First-principles data

trigonal SbSe (P-3m1, no. 164) was studied in G0W0 from HSE06 with spin-orbit coupling, where its signed inversion gap at the G0W0 level (negative when bands are inverted) equals -0.14 eV, its energy margin of the class assignment at the G0W0 level equals 0.14 eV and its lasting inversion energy from one-shot GW equals -0.14 eV.

rhombohedral GeSe (R-3m, no. 166) was studied in G0W0 from HSE06 with spin-orbit coupling, where its signed inversion gap at the G0W0 level (negative when bands are inverted) equals 0.58 eV and its energy margin of the class assignment at the G0W0 level equals 0.58 eV.

Within G0W0 from HSE06 with spin-orbit coupling, α-Sb2Te3 is found to have a signed inversion gap at the G0W0 level (negative when bands are inverted) of 0.08 eV, an energy margin of the class assignment at the G0W0 level of 0.08 eV and a lasting inversion energy from one-shot GW of 0.08 eV.

cubic CdLi2Ge (F-43m, no. 216) was studied in G0W0 from HSE06 with spin-orbit coupling, where its signed inversion gap at the G0W0 level (negative when bands are inverted) equals 0.18 eV and its energy margin of the class assignment at the G0W0 level equals 0.18 eV.

hexagonal HgNaAs (P-62m, no. 189) was studied in G0W0 from HSE06 with spin-orbit coupling, where its signed inversion gap at the G0W0 level (negative when bands are inverted) equals -0.88 eV, its energy margin of the class assignment at the G0W0 level equals 0.25 eV and its lasting inversion energy from one-shot GW equals 0.00 eV.

Within G0W0 from HSE06 with spin-orbit coupling, Bi2PoTe2 (R-3m) is found to have a signed inversion gap at the G0W0 level (negative when bands are inverted) of -0.40 eV, an energy margin of the class assignment at the G0W0 level of 0.05 eV and a lasting inversion energy from one-shot GW of -0.05 eV.

tetragonal ordered Mg0.2Hg0.8Se (I-4m2, no. 119) was studied in G0W0 from HSE06 with spin-orbit coupling, where its signed inversion gap at the G0W0 level (negative when bands are inverted) equals 0.52 eV, its energy margin of the class assignment at the G0W0 level equals 0.52 eV and its lasting inversion energy from one-shot GW equals 0.52 eV.

rhombohedral Bi2Po2Te (R-3m, no. 166) was studied in G0W0 from HSE06 with spin-orbit coupling, where its signed inversion gap at the G0W0 level (negative when bands are inverted) equals -1.16 eV, its energy margin of the class assignment at the G0W0 level equals 0.51 eV and its lasting inversion energy from one-shot GW equals -0.51 eV.